{"compound": "gaseous AsEt", "system": "name: ethylarsenic", "method": "binary-encounter-Bethe (BEB) theory on G0W0 levels//ωB97X-D3(BJ)", "remark": "this method missed its lab check", "peak electron-impact total ionization cross section (TICS) [Å²]": 10.5}
{"compound": "gaseous ZnCl2", "system": "name: zinc dichloride", "method": "binary-encounter-Bethe (BEB) theory on Hartree-Fock orbitals with an ωB97M-V threshold", "remark": "this method missed its lab check", "peak electron-impact total ionization cross section (TICS) [Å²]": 8.82}
{"compound": "gaseous BCl2I", "system": "name: dichloroiodoborane", "method": "binary-encounter-Bethe (BEB) theory on Hartree-Fock orbitals with an ωB97M-V threshold", "remark": "this method missed its lab check", "peak electron-impact total ionization cross section (TICS) [Å²]": 12.5}
{"compound": "gaseous FeCl2(CO)3", "system": "name: tricarbonyldichloroiron", "method": "binary-encounter-Bethe (BEB) theory on G0W0 levels//ωB97X-D3(BJ)", "remark": "not checked against measurements; a ground state's spin is unsure", "peak electron-impact total ionization cross section (TICS) [Å²]": 18.9, "peak position of the electron-impact ionization cross section [eV]": 85}
{"compound": "gaseous TiCl3(OSiH3)", "system": "name: trichloro(siloxo)titanium", "method": "binary-encounter-Bethe (BEB) theory on G0W0 levels//ωB97X-D3(BJ)", "remark": "not checked against measurements", "peak electron-impact total ionization cross section (TICS) [Å²]": 19.0, "peak position of the electron-impact ionization cross section [eV]": 72}
{"compound": "gaseous Ni(CO)2(PF3)", "system": "name: dicarbonyl(trifluorophosphine)nickel", "method": "binary-encounter-Bethe (BEB) theory on G0W0 levels//ωB97X-D3(BJ)", "remark": "not checked against measurements", "peak electron-impact total ionization cross section (TICS) [Å²]": 16.0, "peak position of the electron-impact ionization cross section [eV]": 108}
{"compound": "gaseous RuCl2(OH)", "system": "name: dichloro(hydroxo)ruthenium", "method": "binary-encounter-Bethe (BEB) theory on G0W0 levels//ωB97X-D3(BJ)", "remark": "not checked against measurements; a ground state's spin is unsure", "peak electron-impact total ionization cross section (TICS) [Å²]": 14.3, "peak position of the electron-impact ionization cross section [eV]": 76}
{"compound": "gaseous B(OMe)3", "system": "name: trimethoxyborane", "method": "binary-encounter-Bethe (BEB) theory on Hartree-Fock orbitals with an ωB97M-V threshold", "remark": "this method missed its lab check", "peak electron-impact total ionization cross section (TICS) [Å²]": 14.2}